Calculated properties

| Compound | System | Method | Remark | Ir 4f7/2 BE (vs. E_F, one-point calibration to experiment) [eV] | Iridium 4f7/2 core-electron binding energy shift (ΔCEBE) from the same level in the substrate [eV] | Initial-state Ir 4f7/2 chemical shift referenced to the substrate signal [eV] | Ir 4f7/2 core-level shift from the substrate line (final-state part only) [eV] |
|---|---|---|---|---|---|---|---|
| 0.25 ML O(fcc)/Ir(111)-(2×2) | surface Ir atom (bonded to 9 Ir, and to N of the adsorbate; 1.2 Å below the adsorbate-free surface's top heavy atom) beside intact adsorbed benzotriazole, coverage 0.98 per nm² | r2SCAN ΔSCF on r2SCAN+rVV10 geometries | its lab check passed, but had no case like this | 60.63 | -0.18 | -0.34 | 0.16 |